First-principles data

Formula, Symmetry, Theory, Remark, Energy of mixing from Ag6InSb and Pd6InSb in the I4/mmm structure [meV/atom]
tetragonal AgPd5InSb, "I4mm, #107", r²SCAN+SOC, doubtful: it includes the strain energy of another functional's geometry, -50.78